| formula | space group | case | functional | remark | result |
|---|---|---|---|---|---|
| hcp Pd | P63/mmc, hexagonal | - | r2SCAN | - | density of states within about 0.2 eV of the Fermi level 2.252 states/eV per atom; mean Fermi velocity 2.579 10⁵ m/s; energy relative to the bcc structure -8.18 meV/atom |
| NbIrCuAl | P42/mmc, tetragonal | - | r2SCAN | - | density of states within about 0.2 eV of the Fermi level 0.473 states/eV per atom |
| BeCdPb2As4 | I-4, tetragonal | - | LDA | - | density of states within about 0.2 eV of the Fermi level 0.101 states/eV per atom |
| MnFe2Pt2Ni5 | P4/mmm, tetragonal | - | BEEF-vdW | - | density of states within about 0.2 eV of the Fermi level 1.172 states/eV per atom; spin polarisation near the Fermi level -49.96 %; largest spin moment on one atom 3.525 μB |
| TaW7 | C2/m, monoclinic | +0.8% uniaxial strain along [100] | r2SCAN | - | density of states within about 0.2 eV of the Fermi level 0.351 states/eV per atom; energy relative to the unstrained cell 1.120 meV/atom; uniaxial stress, positive in tension 2.817 GPa |
| β-Ta2N | - | +2.4% uniaxial strain along [1-100] | r2SCAN | - | density of states within about 0.2 eV of the Fermi level 0.341 states/eV per atom; energy relative to the unstrained cell 8.536 meV/atom; uniaxial stress, positive in tension 8.749 GPa |
| CsTlTaCl6 | P3m1, trigonal | - | LDA | - | density of states within about 0.2 eV of the Fermi level 1.039 states/eV per atom |
| SrLaPt2P2 | P-3m1, trigonal | +2% biaxial strain in the (0001) plane, other dimensions held | rev-vdW-DF2 | - | density of states within about 0.2 eV of the Fermi level 0.232 states/eV per atom |
| ordered TiS1.5Te0.5 | P3m1, trigonal | at 4 GPa | optB88-vdW | - | density of states within about 0.2 eV of the Fermi level 0.366 states/eV per atom |
| V3Mn4Si | R-3m, rhombohedral | - | MVS | doubtful | density of states within about 0.2 eV of the Fermi level 0.597 states/eV per atom; spin polarisation near the Fermi level 25.64 %; largest spin moment on one atom 2.289 μB |
| Nb2C | P-3m1 | +1.2% shear strain between [1-100] and [11-20] | r2SCAN | - | density of states within about 0.2 eV of the Fermi level 0.331 states/eV per atom; mean Fermi velocity 3.351 10⁵ m/s; energy relative to the unstrained cell 0.889 meV/atom; shear stress 1.654 GPa |
| cubic CaVO3 | - | on the lattice of SrVO3 | HSE06 | - | density of states within about 0.2 eV of the Fermi level 0.206 states/eV per atom; spin polarisation near the Fermi level 100 %; largest spin moment on one atom 0.915 μB |
| Mg2Zr2NiPdIn2 | P-4m2, tetragonal | - | LDA | - | density of states within about 0.2 eV of the Fermi level 0.430 states/eV per atom |
| K2Au | P6/mmm, hexagonal | on the lattice of K2Cu | WC | - | density of states within about 0.2 eV of the Fermi level 0.360 states/eV per atom; mean Fermi velocity 6.696 10⁵ m/s |
| Rh5PtNi4 | P3m1, trigonal | -2.4% uniaxial strain along [0001] | HSE06 | doubtful: the cells may be in different spin or electronic states, so their differences needn't come from the stated change | density of states within about 0.2 eV of the Fermi level 0.479 states/eV per atom; spin polarisation near the Fermi level 7.03 %; largest spin moment on one atom 1.248 μB; energy relative to the unstrained cell 4.951 meV/atom |
| Nb3W4Mo | P4/mmm, tetragonal | -3% uniaxial strain along [110] | r2SCAN | - | density of states within about 0.2 eV of the Fermi level 0.449 states/eV per atom; energy relative to the unstrained cell 11.91 meV/atom; uniaxial stress, positive in tension -7.657 GPa |
| MoTiGaC | P-3m1, trigonal | - | r²SCAN+rVV10 | - | density of states within about 0.2 eV of the Fermi level 0.289 states/eV per atom |
| Lu3NiAl3Ge2 | P-62m, hexagonal | on the lattice of Y3NiAl3Ge2 | PBEsol | - | density of states within about 0.2 eV of the Fermi level 0.470 states/eV per atom |
| CrCo3S4 | P-43m, cubic | +2% biaxial strain in the (001) plane | BLYP | doubtful: the average over energy may be far from the value at the Fermi level itself, and can even change the other way | density of states within about 0.2 eV of the Fermi level 0.886 states/eV per atom |
| Ni3Au2AgBi2 | Amm2 | - | r2SCAN | - | density of states within about 0.2 eV of the Fermi level 0.539 states/eV per atom |
| B2 NiTi | Pm-3m, cubic | at 16 GPa | r2SCAN | - | density of states within about 0.2 eV of the Fermi level 1.183 states/eV per atom; mean Fermi velocity 3.856 10⁵ m/s |
| TiMnTe4 | P-3m1 | +3% biaxial strain in the (0001) plane | rev-vdW-DF2 | - | density of states within about 0.2 eV of the Fermi level 0.667 states/eV per atom; spin polarisation near the Fermi level -24.25 %; largest spin moment on one atom 2.949 μB; magnetocrystalline anisotropy (positive for an easy axis) 0.252 meV/atom; magnetocrystalline anisotropy per volume (positive for an easy axis) 1.524 MJ/m³; orbital moment of the most magnetic element 0.078 μB |
| MoAu3 | R-3m, rhombohedral | - | AM05 | doubtful | density of states within about 0.2 eV of the Fermi level 0.664 states/eV per atom |
| Ca3In2Ge4 | C2/m, monoclinic | - | r2SCAN | - | density of states within about 0.2 eV of the Fermi level 0.124 states/eV per atom |
| MgPtNiIn | F-43m, cubic | at 2 GPa | WC+SOC | - | density of states within about 0.2 eV of the Fermi level 0.508 states/eV per atom; mean Fermi velocity 6.566 10⁵ m/s |
| SrNbPS2 | P4/mmm, tetragonal | - | r2SCAN | - | density of states within about 0.2 eV of the Fermi level 0.324 states/eV per atom |
| purple plague (AuAl2) | Fm-3m | -2% uniaxial strain along [110] | TM | - | density of states within about 0.2 eV of the Fermi level 0.302 states/eV per atom; mean Fermi velocity 10.70 10⁵ m/s; energy relative to the unstrained cell 1.763 meV/atom; uniaxial stress, positive in tension -1.687 GPa |
| ZnSnGePAs | P1 | +1% biaxial strain in the (001) plane | optB88-vdW | - | density of states within about 0.2 eV of the Fermi level 0.035 states/eV per atom |
| La2PtPd | Pmc21, orthorhombic | - | HSE06 | - | density of states within about 0.2 eV of the Fermi level 0.487 states/eV per atom |
| Zr2MnIn | P4/mmm | at 7.5 GPa | HSE06 | - | density of states within about 0.2 eV of the Fermi level 0.476 states/eV per atom; spin polarisation near the Fermi level -14.67 %; largest spin moment on one atom 4.357 μB |
| Nb4SiC5 | R3m, rhombohedral | - | optB88-vdW | - | density of states within about 0.2 eV of the Fermi level 0.664 states/eV per atom |
| Rh3ReAs4 | Pm, monoclinic | - | HSE06 | - | density of states within about 0.2 eV of the Fermi level 0.391 states/eV per atom |